| Compound | Symmetry | Case | Method | Remark | Result |
|---|---|---|---|---|---|
| dissociation of adsorbed AlBrI into adsorbed AlI and an adsorbed Br atom on Al-terminated γ-TiAl(110) | - | - | rev-vdW-DF2 | this method missed its lab check | activation energy from the adsorbed reactant 0.30 eV |
| P21/c Hf0.5Zr0.5O2 with 6.25% of the cations replaced by Al and 6.25% by Ta | - | fully relaxed Hf14Zr14Al2Ta2O64 supercell, one special quasi-random structure | r2SCAN+rVV10 | not checked against measurements | mean electronic dielectric constant 4.71 |
| polar Pca2₁ phase of ZrO2 with 6.25 cat.% Y and 6.25 cat.% Ta | - | (001) epitaxial film, +2% biaxial strain, alloy modeled by one Zr28Y2Ta2O64 SQS | r2SCAN+rVV10 | - | average Bader charge of Y 2.26 e; average Bader charge of Zr 2.69 e; average Bader charge of Ta 3.03 e; average Bader charge of O -1.34 e |
| interstitial O at the asymmetric 77° grain boundary (9 -5 -4 -3)/(-3 8 -5 -7) in hcp Ru | - | site ranked 10 of 116 from the most stable by a learned potential, 1.09 solute atoms per nm² | r2SCAN + Landauer transport | this method missed its lab check on pure metals' clean boundaries | impurity-induced excess boundary resistance (resistance × area) 0.027 fΩ m²; area-specific resistance 0.731 fΩ m²; average electron reflection coefficient, incident from the (9 -5 -4 -3) grain 52.0 %; average electron reflection coefficient, incident from the (-3 8 -5 -7) grain 55.6 %; Landauer–Büttiker conductance per unit area 0.7360 ×10¹⁵ S/m² |
| bare Ge(100), with buckled dimers (p(2×2)) | - | O atom (in ClMoO2; bonded to Mo) of the adsorbed product of the step MoO2Cl2 → MoO2Cl* + Cl*, coverage 0.78 per nm² | HSE06 ΔSCF on r2SCAN+rVV10 geometries | not checked against measurements; the product may have lower forms; less sure, as electrons probably drifted into a level that the hole pulls down | O 1s core-level shift with respect to Mo-bound O in gaseous MoO2Cl2 -2.94 eV |
| CH3CH/Co(0001) adsorption system | - | - | rev-vdW-DF2 | this method missed its lab check | formation energy relative to CH4(g) and H2(g) 1.37 eV |
| clean Si(001)-2×1 | - | band of the umbrella of SnH3 bonded to Si (one mode per cell) at the reacting site after the step SnH4(g) → SnH3* + H* (at the two atoms of one dimer (bare Si and bare Si)), 2.4 nm² cell | r2SCAN+rVV10 | not checked against measurements; this method's intensities are noisy on Si and Ge, and weak ones by twofold or more; the product may have lower forms | infrared band strength per cell for out-of-plane polarisation 110 km/mol |
| monoclinic HfO2 | P2_1/c, No. 14 | La_Hf, charge +2, spin 3/2, about C1 symmetry, nucleus: La with 7 O at 2.34 to 2.42 Å, part of the defect, 4.31 Å from the atom with the most spin | r2SCAN on HSE06 geometries | a lower, rearranged state exists; the isotropic part lacks core polarization | ¹³⁹La Fermi contact hyperfine coupling 79.7 MHz; b(¹³⁹La) (A∥ = a_iso + 2b) -10.7 MHz |
| the second transition state in the aqueous cleavage of the Si-H bond of Si(SiH3)(OH)2-H (a cluster model of silicon) by OH⁻ | - | 3 further explicit waters, etchant at 1 mol/L, associative path; at this point: Si-H breaks | ωB97M-V/SMD//B3LYP-D4 | - | WBI of the Si–H bond to the leaving group 0.23; central Si atomic charge (IAO) 1.45 e; net atomic charge of the leaving H from IAO population analysis -0.45 e |
| rearranged form of bare β-Si3N4(0001), after replacing 1.3 N per nm² by 3 F each | - | removal of one surface atom as SiF4(g), 1.50 nm² cell | rev-vdW-DF2//r2SCAN+rVV10 | not checked against measurements; a rebuilt layer, which a real surface needn't reach; an upper bound | E_removal (easiest site found, any ligands from the surface) 9.31 eV |
| loss of one H atom from adsorbed CHCHCHC to the surface, forming CHCHCC* and H*, on Si-terminated CoSi2(111) | - | - | RPBE//rev-vdW-DF2 | - | activation energy from the adsorbed reactant 1.57 eV |
| gas-phase dissociation InMe2(vinyl)⁻ → InMe(vinyl) + CH3⁻ | - | - | ωB97M-V//ωB97X-D3(BJ) | not checked against measurements | 0 K dissociation energy 3.02 eV |
| GaAs | F-43m, No. 216 | magnesium on the gallium sublattice at the Ga-core 90° Shockley partial dislocation, Burgers vector 1/6⟨112⟩, line along ⟨110⟩, glide plane (111), core structure: glide set, with the double-period reconstruction, one defect per 16.0 Å of line | HSE06 on r2SCAN geometries | not checked against measurements | thermodynamically stable defect charge state at the core, midgap Fermi level 1 e; most stable charge state in the bulk with the Fermi level at mid-gap -1 e |
| two H at a single O vacancy site in amorphous In Ga Zn oxide with In, Ga and Zn in the atomic ratio 1:3:2 | - | electron chemical potential at the CBM, 7 sampled sites that can bind excess electrons | HSE06 (relaxed in HSE06) | a learned potential made the glass; not checked against measurements | fraction of sites where charge state +2 has the lowest formation energy 100 % |
| gaseous As(iPr)Cl2 | - | name: dichloro(isopropyl)arsine | binary-encounter-Bethe (BEB) theory on Hartree-Fock orbitals with an ωB97M-V threshold | not checked against measurements | maximum total electron ionization cross section σ_max 17.4 Å²; electron energy at the ionization cross section maximum 71 eV |
| aqueous cleavage of the Si-Si bond of SiH3-SiH3 (a cluster model of silicon) by water (helped by NH3) | - | associative attack at 1 molar etchant, with 3 more water molecules included explicitly | PBE0-D3(BJ)/SMD//B3LYP-D4 | this method missed its lab check; the change with temperature is unreliable | log10 of the pseudo-first-order Eyring rate constant per bond in s⁻¹ at 80 °C and 1 mol/L etchant -0.6 |
| pristine Mo(110) | - | H2O adsorbed on a full inhibitor layer of butylphosphonic acid (bound by BuPO3H2 → PC4H10O3* + ½ H2; 5.9 per nm²), 1.54 nm² surface unit cell | r2SCAN+rVV10 | this method missed its lab check on layers' densities and losses; includes a rearrangement of the surface | molecular adsorption energy (negative if bound) -0.17 eV |
| gas-phase reaction cyclo[CH(CH3)CH2CH2CH2CH2] → cyclo[C(CH3)CH2CH2CH2CH2] + H | - | - | a collision-limit estimate on ωB97M(2)//PBE0-D3(BJ) with Lindemann falloff | not checked against measurements | log k upper limit (base 10, k in s⁻¹) at 300 °C and 100 Pa N2 -18.7 |
| InGaZnO4 with an amorphous structure | - | O atom (bonded to 3 In; 2.71 Å from the defect) at an O vacancy (charge 0; the missing O was bonded to 3 In and 1 Ga; nearest metals Ga at 1.8 Å, In at 2.0 Å, In at 2.3 Å, In at 2.6 Å and Ga at 3.6 Å) | r2SCAN meta-GGA | not checked against measurements; a learned potential made the glass; it may ionize in a larger cell; with the core hole its sign may differ | initial-state ΔBE(O 1s) vs. the O mean in the defect-free film -0.05 eV; O 1s binding energy shift without final-state effects, relative to the same atom in the absence of the defect 0.23 eV |
| amorphous WO3 slab with a surface OH density of 4.1 per nm², modeling the native oxide on tungsten | - | reaction O-H* + butanal → O-(butanal·H)*, 1.46 nm² surface unit cell | rev-vdW-DF2//r2SCAN+rVV10 | r2SCAN+rVV10 missed its lab check on barriers; one patch of a glass that a learned potential made | Ea from the adsorbed state 0.52 eV; TS energy relative to separated reactants -0.48 eV |
| the gas-phase reaction ZnMeEt → ZnMe + Et | - | - | a collision-limit estimate on ωB97M(2)//PBE0-D3(BJ) | not checked against measurements | log10 of an upper bound on the high-pressure rate constant in s⁻¹ at 200 °C -13.4; log10 of an upper bound on the high-pressure rate constant in s⁻¹ at 300 °C -7.8; log10 of an upper bound on the high-pressure rate constant in s⁻¹ at 400 °C -3.9 |
| amorphous In-Ga-Zn oxide (In:Ga:Zn = 2:2:1) | - | Ga atom (bonded to 5 O; 3.63 Å from the defect) at interstitial H (charge -1; as H on metal; nearest metals Zn at 1.6 Å, In at 2.3 Å, In at 2.6 Å, Ga at 3.4 Å and In at 3.6 Å) | HSE06 on r2SCAN geometries | such values missed their lab check; a learned potential made the glass; usually not the lowest form at this charge | nuclear quadrupole coupling constant C_Q of ⁷¹Ga -13.1 MHz |
| amorphous In-Ga-Zn-O (In:Ga:Zn = 5:1:6) | - | Zn atom (bonded to 3 O; to 4 O without the defect; 3.19 Å from the defect) at an O vacancy (charge +2; the missing O was bonded to 1 In, 1 Ga and 1 Zn; nearest metals Zn at 2.4 Å, Ga at 2.7 Å, In at 2.8 Å, Zn at 3.2 Å and Zn at 3.3 Å) | r2SCAN meta-GGA | such values missed their lab check; a learned potential made the glass | electric quadrupole interaction constant C_Q(⁶⁷Zn) 56.6 MHz; quadrupolar asymmetry parameter ηQ 0.42 |
| bare Rh(111) surface | - | B atom (bonded to 3 Cl, and to Rh of the surface) of intact adsorbed BCl3, adsorbed at a surface density of 1.01 × 10¹⁴ per cm² | r2SCAN+rVV10 | at best metastable, as a reacted form is lower | minimum bond distance r_min(B–Cl) 1.88 Å; largest bonded B–Cl distance 1.89 Å; B–Rh bond length to the surface 2.02 Å; height h above the top non-H atom of the adsorbate-free slab 2.0 Å |
| bare NiAl(110) | - | O atom (bonded to C; O-C 1.15 Å; one of 2 alike) of intact adsorbed Co(CO)3(NO), coverage 1.08 per nm² | PBEsol ΔSCF on r2SCAN+rVV10 geometries | its lab check passed, but had no case like this | binding energy Eb of the oxygen 1s level with respect to the Fermi energy after calibration to one experimental line 532.48 eV |
| reaction (Cp)* → CHCHCHCHCH* on Ni-terminated δ-Ni2Si(100) (axes b < a < c) | - | - | r2SCAN+rVV10//rev-vdW-DF2 | the same calculation in rev-vdW-DF2 missed its lab check | activation energy from the adsorbed reactant 1.11 eV |
| an isolated pair of neutral Y and Hg atoms | - | lowest electronic state found, spin-unrestricted | scalar-relativistic r2SCAN | - | ⟨S**2⟩ at r = 0.35 Å 0.75; ⟨S**2⟩ at r = 0.4 Å 3.76; ⟨S**2⟩ at r = 0.45 Å 8.76; ⟨S**2⟩ at r = 0.5 Å 8.75; ⟨S**2⟩ at r = 0.6 Å 8.75; ⟨S**2⟩ at r = 0.7 Å 3.76 |
| Al(CH3CH(CH2)CH3)2(N(CH3)2) adsorbed on Al/Sc-terminated Al3Sc(111) | - | - | optB88-vdW//rev-vdW-DF2 | the same calculation in rev-vdW-DF2 missed its lab check on binding energies | harmonic Gibbs free energy of adsorption at 10 Pa and 200 °C -0.57 eV; harmonic Gibbs free energy of adsorption at 10 Pa and 300 °C -0.25 eV; harmonic Gibbs free energy of adsorption at 10 Pa and 400 °C 0.07 eV |
| Hf(NEtMe)4 adsorbed on bare β-Mo2N(001) | - | not dissociated, surface concentration 0.69E14 cm-2 | r2SCAN+rVV10 | the surface is metastable, as it has a lower form | substrate deformation energy E_def,sub 0.67 eV; E(adsorbate in adsorbed geometry) − E(relaxed free adsorbate) 2.67 eV; interaction energy between the deformed adsorbate and the deformed surface -7.19 eV; E_ads,nl (nonlocal dispersion part of the adsorption energy) -1.68 eV |
| HI on Al/Ir-terminated IrAl(110) | - | - | r2SCAN+rVV10//rev-vdW-DF2 | the same calculation in rev-vdW-DF2 missed its lab check on binding energies | harmonic Gibbs free energy of adsorption at 10 Pa and 200 °C 0.33 eV; harmonic Gibbs free energy of adsorption at 10 Pa and 300 °C 0.54 eV; harmonic Gibbs free energy of adsorption at 10 Pa and 400 °C 0.76 eV |
| thermal ALD of CoAl on Al/Co-terminated CoAl(110) from Co(EtCp)2, then AlCl3, then H2 | - | doses: 10 Pa for 2 s then 100 Pa for 10 s then 100 Pa for 10 s, with 5 s purges | a mean-field microkinetic model on r2SCAN+rVV10//rev-vdW-DF2 (worse than guessing on published processes) | this model missed its lab check; the model has no sink for the precursor's carbon, so any that stays limits growth; the slab's lower magnetic state isn't used; self-limited growth, off the film's composition; not yet steady | net number of Al atoms deposited per unit area per cycle at 400 °C 0.00 atoms/nm²; net number of Co atoms deposited per unit area per cycle at 400 °C 0.75 atoms/nm² |
| MgO | Fm-3m | Sr on Mg's site, neutral, 1e20 defects/cm³ | PBEsol (partly with r2SCAN force constants) + T-matrix and Boltzmann transport | the same calculation in r2SCAN missed its lab check | lattice thermal conductivity κL at 200 K 56.4 W/(m·K); lattice thermal conductivity κL at 400 K 30.2 W/(m·K); lattice thermal conductivity κL at 600 K 20.2 W/(m·K) |